According to r2SCAN+rVV10, the reaction Y-O + NH3 → Y-NH2 + H-O of one molecule with one Y-O bond in a-Y2O3 (for one 2.12 Å bond chosen for a low-energy transition state, attacked Y bonded to 5 O, leaving O bonded to 4 Y at 96°, 98° and 160° to that bond) (remark: barely checked against measurements; a learned potential made the glass; other bonds change too; probably about 0.2 eV too low, to judge by coupled cluster on molecules; the search is unsure in glasses with a metal; next to no barrier is left with zero-point energy; the attacked bond doesn't fully break) has a transition-state energy above the molecule's lowest state beside the bond of 0.10 eV.